{"formula": "BaScAg2Sb4", "sg": "P4mm", "xc": "DFT (LDA)", "formation energy per atom [eV atom⁻¹]": -0.52}
{"formula": "monoclinic Ta2Br", "sg": "C2/m", "xc": "LAK", "remark": "doubtful: it includes the strain energy of another functional's geometry", "formation energy per atom [eV atom⁻¹]": 0.16}
{"formula": "trigonal In2Ge2O5", "sg": "P-3m1", "xc": "DFT-PBE", "remark": "doubtful: it includes the strain energy of another functional's geometry", "formation energy per atom [eV atom⁻¹]": -0.99}
{"formula": "tetragonal Li4Mn4PAs3", "sg": "P4mm", "xc": "DFT-r2SCAN", "remark": "doubtful: it includes the strain energy of another functional's geometry", "formation energy per atom [eV atom⁻¹]": -0.69}
{"formula": "rhombohedral InAlSe3", "sg": "R-3c", "xc": "DFT-PBEsol", "remark": "doubtful: it includes the strain energy of another functional's geometry", "formation energy per atom [eV atom⁻¹]": -0.58}
{"formula": "cubic Li5PO", "sg": "F-43m", "xc": "DFT-PBE", "remark": "doubtful: it includes the strain energy of another functional's geometry", "formation energy per atom [eV atom⁻¹]": -0.77}
{"formula": "trigonal TiNb2CN2", "sg": "P3m1", "xc": "PET-OMAD-S (machine-learned potential)", "formation energy per atom [eV atom⁻¹]": -1.22}
{"formula": "monoclinic CsH2PO3Te", "sg": "Cm", "xc": "MACE-MPA-0 (machine-learned potential)", "formation energy per atom [eV atom⁻¹]": -1.50}
{"formula": "tetragonal GdPt2Si2", "sg": "I4/mmm", "xc": "DFT-PBEsol", "formation energy per atom [eV atom⁻¹]": -1.08}
{"formula": "tetragonal Ti5RuAl10", "sg": "P4mm", "xc": "DFT-r2SCAN", "formation energy per atom [eV atom⁻¹]": -0.49}
{"formula": "monoclinic NaAuBr3", "sg": "C2/m", "xc": "DFT-PBE", "formation energy per atom [eV atom⁻¹]": -0.80}
{"formula": "orthorhombic CoAgSn8", "sg": "C222", "xc": "vdW-DF-cx", "formation energy per atom [eV atom⁻¹]": -0.02}